DFT results

Compound, Symmetry, Case, Theory, Remark, Result
TiN(111) slab capped by a complete layer of NH in place of the next N plane, -, "O atom (in CO2; bonded to C; accepting 2 H bonds from N) of reacted CO2 (turned into CHNO2 (with NH from the slab, on Ti)), at a coverage of 1.08/nm²", RPBE ΔSCF on r²SCAN+rVV10 geometries, "its lab check passed, but had no case like this; an idealized termination; other products may be lower", "O 1s binding energy (referenced to the Fermi level, calibrated to one measured line) 530.81 eV"
a-InGaZnO (In:Ga:Zn = 10:1:1), -, "In atom (bonded to 6 O at 2.06 to 2.61 Å), sample 5, generated by quenching, no defect introduced", LAK on r²SCAN geometries, "such values missed their lab check, which had only other elements; a learned potential made the glass", C_Q (e²qQ/h) of ¹¹⁵In 250 MHz
wurtzite AlN, P63mc, "Si on Al's site next to Zr on Al's site, charge 0, spin 1, about C1 symmetry, nucleus: Zr with 5 N at 2.12 to 2.67 Å, part of the defect and with the most spin", DD-PBE0 on HSE06 geometries, "hardly checked against measurements for such a metal; the orbital term is left out, and may be large; the isotropic part lacks core polarization", axial hyperfine parameter b of ⁹¹Zr (defined by A∥ = a + 2b) -6.28 MHz
transition state of the gas-phase silylation MoH2(EtCp)2 + SiH4 → MoH2(EtCp)(SiH3) + EtCpH, -, triplet path; EtCpH: 1-ethylcyclopentadiene, ωB97X-D3(BJ), -, imaginary frequency ν‡ (absolute value) 677 1/cm; Mo–H bond length (additional bond between the reactants) 1.74 Å; Mayer bond order (MBO) of the additional Mo–H bond linking the reactants 0.43; H–Si bond length (additional bond between the reactants) 1.98 Å; Mayer bond order (MBO) of the additional H–Si bond linking the reactants 0.26; Hirshfeld charge of the first reactant fragment 0.19 e
SiH2Cl adsorbed on Ru/Si-terminated CsCl-type RuSi(110) precovered with 7.2 Cl per nm², -, 0.97 nm² cell, rev-vdW-DF2, -, shortest adsorbate-to-substrate Si–Ru bond distance 2.42 Å; d_min(Si_ads-Si_surf) 2.65 Å; shortest adsorbate-to-substrate H–Ru bond distance 1.68 Å; d_max(Si-H) within the adsorbate 1.75 Å; Si–Cl bond length in the adsorbate 2.07 Å
"4H-SiC(0001), with one H on each top Si atom, after adsorbing 6.1 HF per nm²", -, "reaction HF(g) → HF(surface, split or whole), 0.98 nm² cell", RPBE//r²SCAN+rVV10, "r2SCAN+rVV10 missed its lab check on metals; a rebuilt layer, which a real surface needn't reach; on the hexagonally stacked one of this polytype's two terraces", "average ΔE of reaction over the coverage range from zero to the present coverage -0.77 eV; coverage-averaged reaction energy, 4.1 nm⁻² → this coverage -0.95 eV"
"pyridine adsorbed on GaN(10-10), with one OH on each top Ga and one H on each top N", -, "molecular adsorbate, areal density 1.01 nm⁻²", RPBE-D3//r²SCAN+rVV10, not checked against measurements, "adsorption energy, defined as E(adsorbate/surface) − E(surface) − E(free adsorbate) -0.61 eV"
"Si0.5Ge0.5(100)-(2×1), with one Cl on each dimer atom", -, "etch step H(g) → H (on the site's neighbour Si), with the surface's Si-Si parted (the first reaction of H• near the Ge-Si back bond of (*Ge)(*Si)(*SiCl)GeCl), near the site: one Si that starts bonded to Si at 2.35, Si at 2.37, Si at 2.38 and Ge at 2.41 Å, 1.22 nm² cell", HSE06-D3(BJ)//r²SCAN+rVV10, "its k-points omit Γ, so the gap may be too wide; one random arrangement of the alloy; the saddle may be that of another motion", computed thin-slab band gap including surface states at the transition state 1.89 eV